Simulation summary

With LDA, we obtain for an In atom occupying a Cd lattice site (InCd) in B1 CdO (In doping level: 12.5%) an electronic density of states near the Fermi level (within about 0.4 eV) of 0.064 states/eV per atom.
Calculations on Ru2ZnSi (P4/mmm) with RPBE yield an electronic density of states near the Fermi level (within about 0.2 eV) of 0.885 states/eV per atom and an average Fermi velocity of 3.870 10⁵ m/s.
Calculations on a (001) slab of Pb3SeTe2 (Immm) (13.4 Å thick layer) with PBEsol yield a calculated smallest direct gap of 0.466 eV.
Calculations on Si substituting for Ga (site 2 of 3) in GaAlSb2 (Pm) (1 in 6) with r2SCAN yield an energy of substitution of 1.53 eV.
Calculations on ZrGeHf4O12 (I222) with MACE-MPA-0 (machine-learned potential) yield an average volume per atom of 23.0 Å3/atom.
Calculations on a neutral Mg vacancy (VMg) (site 2 of 4) in LaMg7 (P4/mmm) (64-atom supercell at +2% equibiaxial strain parallel to (001), La-rich growth conditions) with PBE (remark: doubtful: it includes the strain energy of another functional's geometry) yield an energy of formation of 1.64 eV.
Calculations on a neutral O interstitial (O_i) in HfSiC2 (Cmc2_1) (+1.5% biaxial strain in the (10-10) plane of the ordered structure, 32-atom supercell) with PBE yield a calculated max. energy gap near E_F of 0.967 eV and a calculated HOMO-LUMO energy gap ΔE_HL of 0.967 eV.
Calculations on a neutral Co vacancy (VCo) in ZnCoO3 (R-3) (pure-element reservoirs, 40-atom supercell) with PBE yield an energy of formation of 5.58 eV.
Calculations on MoSiC2 (P3m1) with LDA yield an electronic density of states near the Fermi level (within about 0.2 eV) of 0.326 states/eV per atom and an average Fermi velocity of 3.382 10⁵ m/s.
Calculations on a (110) slab of NiIrGeSi (Pmm2) (6.8 Å thick layer) with LDA yield an E_vac − E_F of 4.94 eV.
With LAK, we obtain for B substituting for C (next to 4 Si) in WSiC2 (P3m1) (1 in 16) (remark: doubtful: it includes the strain energy of another functional's geometry) an energy of substitution of 1.09 eV.
With AM05, we obtain for B substituting for Si in Ge7Si (R3) (1 in 4) an electronic density of states near the Fermi level (within about 0.4 eV) of 0.167 states/eV per atom.
Calculations on a Nb atom occupying a W lattice site (NbW) in α-WO3 (P4/ncc) (site fraction 1/8) with PBEsol yield an a-axis length of 5.381 angstrom, a c lattice constant of 7.760 angstrom, a mean dopant–neighbour distance over the 5 closest atoms of 1.931 angstrom and a relative variation of the volume per atom of 3.335 %.
With PBE, we obtain for the (110) surface of Heusler ZrCu2Al (Fm-3m) (8.7 Å film) (remark: doubtful: it includes the strain energy of another functional's geometry) a surface energy of 1.67 J m-2.
With MACE-MPA-0 (machine-learned potential), we obtain for Al2B2Sb3P (Fmm2) a longitudinal sound speed in the polycrystalline material of 4.945 km s⁻¹, a polycrystalline transverse sound velocity of 2.394 km s⁻¹ and a Debye temperature from elastic constants of 289.2 K.
With PBE, we obtain for a (10-10)-oriented slab of Ti (roughly 11 Å in thickness, outermost Ti sites occupied by Nb) an average nearest-neighbor distance of 2.626 angstrom, a vertical height h between the lowest and highest atoms of 8.932 angstrom and a nearest-neighbor distance between a substituted site and the rest of the film of 2.553 angstrom.
Calculations on a neutral S vacancy (VS) in GaIn3Se3S (P3m1) (pure-element reservoirs, 32-atom supercell) with r2SCAN (remark: doubtful: it includes the strain energy of another functional's geometry) yield an energy of formation of 2.70 eV.
With PBEsol, we obtain for a neutral Al interstitial in Al4SiO8 (C2/m) (26-atom cell) (remark: doubtful) a net μ_spin per cell of 0.500 μ_B and a largest atomic spin magnetic moment of 0.030 μ_B.
Experimentally, unstrained MgBr2 (P-3m1) has a band gap of 8.2 eV. With HSE06@PBE, we obtain for CdI2-type MgBr2 (P-3m1) (under -0.5% of biaxial strain in the (0001) plane) a calculated max. energy gap near E_F of 5.626 eV and a calculated HOMO-LUMO energy gap ΔE_HL of 5.626 eV.
With PBEsol, we obtain for a (11-20) slab of Sr2N (R-3m) (5.7 Å thick layer) an electronic density of states near the Fermi level (within about 0.2 eV) of 0.632 states/eV per atom.
With revPBE, we obtain for the (100) surface of Si3GeSn2 (Imm2) (6.2 Å film, hydrogen-capped) a calculated bandgap energy of 1.08 eV.
Calculations on a (11-20) slab of CuPt-ordered In2AsSb (R3m) (8.9 Å thick layer) with SevenNet-l3i5 (machine-learned potential) yield a surface energy of 0.30 J m-2.
Calculations on a P atom occupying a Si lattice site (PSi) (site 1 of 7) in GeSi7 (Pm) (site fraction 1/28) with r2SCAN yield an energy of substitution of 0.40 eV.
Calculations on a 2D sheet of ScLaTe3 (P3m1) (2L) with PBE+D3(BJ) (remark: doubtful: the gap is so narrow that the bands may be crossed or inverted) yield a calculated bandgap energy of 0.02 eV.